Simulation summary

Calculations on an O atom (bonded to 3 In; 2.85 Å from the defect) at an O vacancy holding one H (charge +1; as H on metal; the missing O was bonded to 3 In and 1 Zn; nearest metals Zn at 1.9 Å, In at 2.2 Å, In at 2.4 Å, In at 2.6 Å and In at 3.5 Å) in a-InGaZnO (In:Ga:Zn = 2:1:1) with r²SCAN (remark: such values missed their lab check; a learned potential made the glass) yield a ¹⁷O quadrupole coupling constant (C_Q) of 4.97 MHz and a quadrupole asymmetry parameter η of 0.17.
Calculations on the H_i–Al_Zr complex in HfZrO4 (HZO) (Pc, #7) (polar orthorhombic phase, Hf and Zr in alternate (001) planes, charge -2, C1 symmetry, local vibrational mode: the highest of 3) with r²SCAN yield a fraction of the mode's kinetic energy localized on the defect's H atom of 0.98.
With r²SCAN + harmonic transition-state theory, we obtain for O-vacancy defect near the interface of an amorphous SiO2 film on amorphous InGaZnO4 (model #2) (5.4 Å into the amorphous SiO2 from interface 1, total charge 0, reaction: Si-Si + H2S → Si-SH + H-Si) (remark: one path at one site in one model; an end point may not be fully relaxed; more than one step, with one saddle converged; the path dips below its start; only H's modes are counted; no tunnelling; not checked against measurements) a factor by which the forward reaction is faster with hydrogen than with deuterium at 125 °C of 2.2 and a factor by which the forward reaction is faster with hydrogen than with deuterium at 400 °C of 1.8.
Calculations on polar orthorhombic HfO2 (space group 29) with cation-site Sm at 18.8% and compensating O vacancies on 4.69% of the O sublattice (zero stress, one Hf26Sm6O61 special quasirandom structure (SQS)) with PBEsol (remark: not checked against measurements; the polar phase is strongly distorted) yield a bulk modulus K (VRH) of 202 GPa and a VRH shear modulus of 85 GPa.